CsNa2H2F (Immm, no. 71), neutral F vacancy defect, 30-atom cell by HSE => theoretical max. energy gap near E_F 1.961 eV, theoretical energy gap between occupied and unoccupied states 0.948 eV, net spin magnetization integrated over the cell 1 μB, highest spin moment of any atom 0.025 μB
SrNi3Si2 (P63/mmc, no. 194), neutral Sr vacancy defect, 36-atom cell, from the pure elements by PET-OMat-S (machine-learned potential) => ΔE_f 2.78 eV
CoNi3(11-20) surface (P-6m2, no. 187), 7.4 Å film by HSEsol (remark: doubtful: the cells may be in different spin or electronic states, so their differences needn't come from the stated change) => magnetic moment per atom 1.12 μB/atom
Mn6Sn2CN (C2/m, no. 12) by SevenNet-l3i5 (machine-learned potential) => atomic volume 12.3 A^3/atom
Ni6Zn2C (P4/mmm, no. 123), neutral Ni vacancy defect (12-fold site), 36-atom cell by r²SCAN => average outward breathing displacement of the defect's nearest neighbours -0.027 Å, displacement d_max of the most displaced host atom 0.131 Å
Bi2In2Sb2Te9 (Cm), sheet, 1 layer by rVV10 => formation energy -0.10 eV per atom
Mg3RhGa2 (Immm), (001) surface, 7.7 Å film by r²SCAN => average nearest-neighbor distance ⟨d_NN⟩ 2.674 Å, height difference between the highest and lowest nuclei in the film 5.398 Å, shortest interatomic distance 2.556 Å
Pb5Se2Te3(100) surface (Immm, no. 71), 4.4 Å film by LDA (remark: doubtful: it includes the strain energy of another functional's geometry) => γ_surf 0.33 J m⁻²
VPtSe4 (C2/m, no. 12), sheet, 2 layers by r2SCAN+D3(BJ) => electron affinity 5.00 eV
wurtzite indium bismuthide(11-20) surface, 7.1 Å film by HSE => theoretical band-gap energy 0.92 eV
SrNbIr2Al (I-4m2, no. 119) by PBEsol+DMFT => largest long-lived d-shell local moment in the paramagnetic state 0.187 μB, maximum equal-time d-shell moment 1.729 μB
TiRuRhZn, (110) film, about 9 Å thick by GGA-PBEsol => density of states N(E) averaged over approximately E_F ± 0.2 eV 0.647 states/eV per atom
V13Pd3 (Amm2, no. 38), neutral vanadium vacancy defect (site 4 of 7), 32-atom cell by rev-vdW-DF2 => density of states N(E) averaged over approximately E_F ± 0.4 eV 1.140 states/eV per atom
PtPd3Sb (C2/m, no. 12), Au-on-Pd substitution (next to 6 Pd, 1 Pt and 5 Sb), 1 in 18 by PET-MAD-S 1.6 (machine-learned potential) => substitution energy E_sub 0.63 eV
La2Rh2Zn(001) surface (C2/c, no. 15), 11.5 Å film by rVV10 => density of states N(E) averaged over approximately E_F ± 0.2 eV 0.667 states/eV per atom
FrK2As (Fm-3m, no. 225), Ba-on-K substitution, 1 in 16 by HSE => theoretical energy gap between occupied and unoccupied states 0.000 eV
Ta2W4GaB7 (C2, no. 5) by r²SCAN => density of states N(E) averaged over approximately E_F ± 0.4 eV 0.315 states/eV per atom
AgAsO3 (R-3, no. 148), neutral Ag-on-As antisite, 30-atom cell by HSE => theoretical max. energy gap near E_F 1.462 eV, theoretical energy gap between occupied and unoccupied states 1.462 eV
VSn (P6/mmm, no. 191) by PET-OMat-S (machine-learned potential) => formation energy -0.08 eV per atom
HfNb2Mo (P4/mmm), Pb substituting for Nb, 1 in 16 by MACE-MPA-0 (machine-learned potential) => substitution energy E_sub 0.53 eV
HCdOF (Pmn21) by HSE => theoretical direct band gap 3.801 eV
FrNbF6(11-20) surface (R-3, no. 148), 8.1 Å film by TM => E_vac − E_VBM 9.51 eV
L12 CrPt3 (Pm-3m), Hf substituting for Cr, 1 in 8 by r2SCAN-L => density of states N(E) averaged over approximately E_F ± 0.4 eV 1.041 states/eV per atom, spin polarisation near the Fermi level 50.98 %, net spin magnetization integrated over the cell 19.97 μB, highest spin moment of any atom 2.982 μB
W3Si5C8 (Cm), Ga substituting for Si (site 5 of 5), 1 in 10 by AM05 (remark: doubtful: it includes the strain energy of another functional's geometry) => substitution energy E_sub 1.58 eV
ZrCu4Al8 (C2/m, no. 12), Zn-on-Al substitution (12-fold site), 1 in 16 by PET-OMAD-S (machine-learned potential) => substitution energy E_sub -0.25 eV
Ti2Nb3CN4 (P-6m2, no. 187), neutral N-on-C antisite, 40-atom cell, from the pure elements by PET-OMat-S (machine-learned potential) => ΔE_f -2.50 eV
NiB (Cmcm) by LDA => density of states N(E) averaged over approximately E_F ± 0.4 eV 0.316 states/eV per atom
AuBiO2, (001) film, about 12 Å thick (on the ordered crystal's own axes) by MGGAC => E_vac − E_VBM 4.97 eV
TiMnS4 (P2/m, no. 10), sheet, 1 layer by rVV10 => magnetic moment per atom 0.49 μB/atom
MnNi2Zn (I4/mmm), (100) surface, 7.5 Å film by WC => magnetic moment per atom 1.09 μB/atom
NaAcPo2(11-20) surface (R-3m, no. 166), 9.6 Å film by MGGAC => electron affinity 2.61 eV
Ta4N5(100) surface (I4/m, no. 87), 3.4 Å film by r²SCAN => theoretical band-gap energy 0.00 eV